Formula  System  Method  Remark  Result
indium gallium oxide (amorphous, 2 In per 1 Ga)  O atom (bonded to 1 In and 2 Ga; to 2 In and 2 Ga without the defect; 2.52 Å from the defect) at an O vacancy (charge +2; the missing O was bonded to 3 Ga; nearest metals Ga at 2.2 Å, Ga at 2.5 Å, Ga at 2.6 Å, Ga at 2.8 Å and Ga at 3.1 Å)  r²SCAN  such values missed their lab check; a learned potential made the glass; the structure isn't a minimum in HSE06  C_Q (e²qQ/h) of ¹⁷O 5.20 MHz; electric-field-gradient (EFG) asymmetry η 0.44
gallium zinc oxide (amorphous, 5 Ga per 1 Zn)  O atom (bonded to 3 Ga and 1 Zn; to 3 Ga without the defect; 2.86 Å from the defect) at an O vacancy holding two H (charge 0; as two H on metals; the missing O was bonded to 3 Ga; nearest metals Ga at 1.9 Å, Ga at 2.1 Å, Ga at 2.6 Å, Ga at 3.0 Å and Ga at 3.4 Å)  LAK on r2SCAN geometries  such values missed their lab check; a learned potential made the glass  C_Q (e²qQ/h) of ¹⁷O -3.35 MHz
indium gallium oxide (amorphous, 1 In per 5 Ga)  O atom (bonded to 3 Ga; 1.71 Å from the defect) at interstitial H (charge +1; as a hydroxyl; nearest metals Ga at 2.2 Å, Ga at 2.5 Å, In at 2.6 Å, Ga at 2.8 Å and Ga at 3.0 Å)  r²SCAN  such values missed their lab check; a learned potential made the glass  C_Q (e²qQ/h) of ¹⁷O 4.49 MHz; electric-field-gradient (EFG) asymmetry η 0.37
a-InGaZnO (In:Ga:Zn = 3:2:1)  O atom (bonded to 1 In and 2 Ga; 2.90 Å from the defect) at an O vacancy (charge +2; the missing O was bonded to 1 In and 2 Ga; nearest metals Ga at 1.7 Å, In at 2.3 Å, Ga at 2.9 Å, Ga at 3.0 Å and In at 3.5 Å)  r²SCAN  such values missed their lab check; a learned potential made the glass  C_Q (e²qQ/h) of ¹⁷O 5.10 MHz; electric-field-gradient (EFG) asymmetry η 0.12
a-InGaZnO (In:Ga:Zn = 2:3:1)  O atom (bonded to 1 Ga and 2 Zn at 1.80 to 1.91 Å), sample 4, generated by quenching, no defect introduced  HSE06 on r2SCAN geometries  such values missed their lab check; a learned potential made the glass  C_Q (e²qQ/h) of ¹⁷O 4.90 MHz
gallium zinc oxide (amorphous, 1 Ga per 5 Zn)  O atom (bonded to 1 Ga and 2 Zn; 3.71 Å from the defect) at interstitial H (charge +1; as a hydroxyl; nearest metals Zn at 2.4 Å, Zn at 2.5 Å, Zn at 2.6 Å, Zn at 2.8 Å and Zn at 2.8 Å)  HSE06 on r2SCAN geometries  such values missed their lab check; a learned potential made the glass  C_Q (e²qQ/h) of ¹⁷O 4.46 MHz
indium zinc oxide (amorphous, 2 In per 1 Zn)  O atom (bonded to 1 In and 2 Zn; to 2 In and 2 Zn without the defect; 2.59 Å from the defect) at an O vacancy (charge +2; the missing O was bonded to 3 In and 1 Zn; nearest metals In at 2.3 Å, Zn at 2.4 Å, In at 2.7 Å, In at 2.8 Å and In at 3.0 Å)  LAK on r2SCAN geometries  such values missed their lab check; a learned potential made the glass; includes a lasting rearrangement of the glass  C_Q (e²qQ/h) of ¹⁷O 3.35 MHz
amorphous In-Ga-Zn oxide (In:Ga:Zn = 4:2:3)  O atom (bonded to 3 In and 1 Zn; 2.56 Å from the defect) at an O vacancy with one H 2.2 Å away (charge -1; as H on metal; the missing O was bonded to 1 In, 1 Ga and 2 Zn; the metals nearest to the vacant site are Zn at 1.4 Å, Ga at 1.5 Å, Zn at 2.0 Å, In at 2.4 Å and Zn at 3.4 Å)  r²SCAN  such values missed their lab check; a learned potential made the glass; it may ionize in a larger cell; metals trap two of the electrons, and in HSE06 such forms are almost never as stable as charge +1  C_Q (e²qQ/h) of ¹⁷O -3.23 MHz; electric-field-gradient (EFG) asymmetry η 0.53
a-InGaZnO (In:Ga:Zn = 1:4:1)  O atom (of a hydroxyl; neighbours Ga at 1.84 Å (which has 4 O), Zn at 2.05 Å (4 O); H at 0.981 Å; 0.98 Å from the defect) at interstitial H (charge +1; as a hydroxyl; nearest metals Ga at 2.4 Å, Zn at 2.5 Å, Ga at 3.1 Å, Ga at 3.2 Å and Ga at 3.3 Å)  HSE06 on r2SCAN geometries  such values missed their lab check; a learned potential made the glass; includes a lasting rearrangement of the glass  C_Q (e²qQ/h) of ¹⁷O 7.72 MHz; electric-field-gradient (EFG) asymmetry η 0.64
indium zinc oxide (amorphous, 1 In per 1 Zn)  O atom (bonded to 3 In and 1 Zn; to 2 In and 2 Zn without the defect; 2.68 Å from the defect) at an O vacancy with one H 2.2 Å away (charge -1; as H on metal; the missing O was bonded to 2 In and 1 Zn; the metals nearest to the vacant site are In at 1.6 Å, In at 1.8 Å, Zn at 2.3 Å, In at 3.2 Å and In at 3.3 Å)  r²SCAN  such values missed their lab check; a learned potential made the glass; the structure isn't a minimum in HSE06; it may ionize in a larger cell; metals trap two of the electrons, and in HSE06 such forms are almost never as stable as charge +1  C_Q (e²qQ/h) of ¹⁷O 2.46 MHz; electric-field-gradient (EFG) asymmetry η 0.63
a-InGaZnO (In:Ga:Zn = 1:2:1)  O atom (bonded to 1 In and 2 Ga; 3.77 Å from the defect) at an O vacancy (charge +2; the missing O was bonded to 1 In and 2 Ga; nearest metals Ga at 2.0 Å, In at 2.4 Å, Ga at 3.0 Å, Ga at 3.1 Å and Ga at 3.2 Å)  HSE06 on r2SCAN geometries  such values missed their lab check; a learned potential made the glass  C_Q (e²qQ/h) of ¹⁷O 4.44 MHz
a-InGaZnO (In:Ga:Zn = 4:1:1)  O atom (neighbours In at 2.01 Å (which has 5 O), In at 2.05 Å (6 O), In at 2.24 Å (5 O); 3.49 Å from the defect) at an O vacancy holding one H (charge -1; as H on metal; the missing O was bonded to 3 In; nearest metals In at 2.0 Å, In at 2.1 Å, In at 2.3 Å, In at 3.1 Å and In at 3.3 Å)  LAK on r2SCAN geometries  such values missed their lab check; a learned potential made the glass; metals trap two of the electrons, and in HSE06 such forms are almost never as stable as charge +1; includes a lasting rearrangement of the glass  C_Q (e²qQ/h) of ¹⁷O -4.99 MHz; electric-field-gradient (EFG) asymmetry η 0.73